First-principles data

According to GAM, a (001) film of La3Ga2Ge4 (about 8 Å thick (on the ordered crystal's own axes), with In for the outermost Ga) has a work function Φ of 3.92 eV.

According to GGA-PBEsol, the (110) facet of Nb$_3$Ag$_2$ (I4/mmm, #139) (d$_{slab}$ = 4.7 Å) has a work function Φ of 4.46 eV.